Simulation summary

triclinic C₁₂H₁₄N₄O₆Zn [No. 2] | r2SCAN+rVV10 | nitrogen 2p occupation number per atom: 3.5 | normalized first moment of the occupied N 2p projected density of states about the VBM: -4.23 eV | hydrogen 1s occupation number per atom: 0.6 | normalized first moment of the occupied H 1s projected density of states about the VBM: -5.72 eV
orthorhombic Sc₆GeTe₂ [No. 62] | r2SCAN | scandium 3d occupation number per atom: 1.9 | DOS-weighted average of E − E_F over occupied Sc 3d states: -1.46 eV | germanium 4s occupation number per atom: 1.4 | DOS-weighted average of E − E_F over occupied Ge 4s states: -8.81 eV | germanium 4p occupation number per atom: 3.5 | DOS-weighted average of E − E_F over occupied Ge 4p states: -2.52 eV
triclinic C₁₇H₁₂ClNO [No. 2] | r2SCAN+rVV10 | nitrogen 2p occupation number per atom: 3.7 | normalized first moment of the occupied N 2p projected density of states about the VBM: -6.39 eV | chlorine 3p occupation number per atom: 5.1 | normalized first moment of the occupied Cl 3p projected density of states about the VBM: -3.60 eV
NiPdPt2 [R-3m] | r2SCAN | nickel 3d occupation number per atom: 8.6 | DOS-weighted average of E − E_F over occupied Ni 3d states: -2.32 eV | palladium 4d occupation number per atom: 9.3 | DOS-weighted average of E − E_F over occupied Pd 4d states: -2.48 eV | platinum 5d occupation number per atom: 9.0 | DOS-weighted average of E − E_F over occupied Pt 5d states: -3.52 eV
monoclinic barium strontium gallium arsenide (Ba₂SrGa₂As₄) [No. 12] | r2SCAN+rVV10 | barium 5p occupation number per atom: 6.0 | normalized first moment of the occupied Ba 5p projected density of states about the VBM: -13.75 eV | gallium 4s occupation number per atom: 1.1 | normalized first moment of the occupied Ga 4s projected density of states about the VBM: -7.07 eV | gallium 4p occupation number per atom: 1.9 | arsenic 4s occupation number per atom: 1.7
Gd(C2O4)Cl·3H2O [P21/c] | r2SCAN+rVV10 | carbon 2p occupation number per atom: 1.9 | normalized first moment of the occupied C 2p projected density of states about the VBM: -6.26 eV | oxygen 2p occupation number per atom: 4.8 | normalized first moment of the occupied O 2p projected density of states about the VBM: -3.48 eV | chlorine 3p occupation number per atom: 5.6 | normalized first moment of the occupied Cl 3p projected density of states about the VBM: -0.95 eV
monoclinic lanthanum palladium silicide (LaPd₃Si₂) [No. 12] | r2SCAN | silicon 3p occupation number per atom: 2.8 | DOS-weighted average of E − E_F over occupied Si 3p states: -3.40 eV
monoclinic francium uranium selenide (Fr₅USe₅) [No. 12] | r2SCAN+rVV10 | uranium 6d occupation number per atom: 2.6 | uranium 5f occupation number per atom: 2.8 | normalized first moment of the occupied U 5f projected density of states about the VBM: -0.64 eV | selenium 4p occupation number per atom: 4.9 | normalized first moment of the occupied Se 4p projected density of states about the VBM: -1.22 eV